Computed values

Cu (space group Fm-3m), substitutional In-Pt pair (both on Cu sites), 3.56 Å pair in a 108-site cell, parent sites 3.57 Å apart, 4 host atoms common to both first shells / r2SCAN meta-GGA / nearest Pt–Cu separation 2.58 Å / displacement of Pt from the ideal lattice site 0.00 Å